DFT results

r2SCAN run on rhombohedral copper rhodium fluoride CuRhF₆ (R3̄), neutral antisite Rh on the Cu sublattice, 32-atom cell, μi = μi(pure element) finished: formation enthalpy = -0.24 eV
PBEsol+D3(BJ) run on MgZn5O6 (P2), neutral Zn vacancy (site 2 of 3), 24-atom cell finished: total spin magnetic moment of the cell = 1.946 μ_B, max. atomic spin moment ms = 0.392 μ_B
LDA run on trigonal scandium indium gallium nitride ScIn₂Ga₃N₆ (P3m1), Ge incorporated on the N sublattice (next to 3 Ga and 1 Sc), 1 out of 24 (remark: doubtful) finished: total spin magnetic moment of the cell = 0.128 μ_B, max. atomic spin moment ms = 0.030 μ_B
r2SCAN run on Ni6Cu5Al (Immm) finished: E_form = -0.07 eV per atom
SOGGA run on tetragonal TiSiSb (P4/nmm), (100) surface plane, t_film = 5.4 Å finished: electronic density of states near the Fermi level (within about 0.2 eV) = 0.842 states/eV per atom
r²SCAN+SOC run on rhombohedral hafnium zirconium titanium nitride HfZr₂Ti₄N₇ (R3m), O incorporated on the N sublattice (site 4 of 7), 4.76% O substitution finished: electronic density of states near the Fermi level (within about 0.4 eV) = 0.372 states/eV per atom
PBEsol run on cubic iron aluminum germanide Fe₂AlGe (Pm3̄m), neutral antisite Al on the Fe sublattice, 32-atom cell, μi = μi(pure element) finished: formation enthalpy = 1.23 eV
HSE06 run on tetragonal Hf₄C₃N (P4/mmm), (110) surface plane, t_film = 9.2 Å (remark: doubtful: it includes the strain energy of another functional's geometry) finished: γ_surf = 1.75 J/m²
PBEsol+SOC run on BaNiO3 (P63mc) finished: computed max. energy gap near EF = 1.021 eV, computed energy of the lowest unoccupied state relative to the highest occupied state = 1.021 eV
optB88-vdW run on Zn8AgSe9 (P1), close pair (remark: doubtful: it includes the strain energy of another functional's geometry) finished: energy of the pair relative to the two isolated defects = -0.190 eV
r2SCAN run on trigonal ordered Cd₀.₅Hg₀.₅Te (P3₁21) finished: lattice constant a = 4.608 angstrom, c-axis length = 21.07 angstrom
HSE06 run on Ag3PtF7 (Cm), neutral Pt interstitial, 33-atom cell finished: computed max. energy gap near EF = 2.284 eV, computed energy of the lowest unoccupied state relative to the highest occupied state = 2.284 eV